## gaseous [(InF3)2]⁺, doublet, rearranged, cation of: indium trifluoride dimer
ωB97X-D3(BJ) results
min. signed Hirshfeld charge on one In atom: 1.00 e
maximum Hirshfeld partial charge among the In atoms: 1.08 e
min. signed Hirshfeld charge on one F atom: -0.24 e
maximum Hirshfeld partial charge among the F atoms: -0.07 e
minimum Hirshfeld spin population on any In atom: -0.01
maximum Hirshfeld spin population on a single In atom: 0.00

## gaseous [(InF3)2]⁻, doublet, rearranged, anion of: indium trifluoride dimer
ωB97X-D3(BJ) results
min. signed Hirshfeld charge on one In atom: 0.51 e
maximum Hirshfeld partial charge among the In atoms: 0.72 e
min. signed Hirshfeld charge on one F atom: -0.42 e
maximum Hirshfeld partial charge among the F atoms: -0.32 e
minimum Hirshfeld spin population on any In atom: 0.02
maximum Hirshfeld spin population on a single In atom: 0.73